At the DD-PBE0 level, F on O's site in amorphous In-Zn oxide (In:Zn = 1:1) (mean over sites) (remark: a learned potential made the glass; not checked against measurements; a lower hop is often missed; one hop doesn't show how mobile it is; the sites that gave a value needn't be typical) shows a lowest single-hop barrier (charge +1, F moves to another place) of 1.75 eV.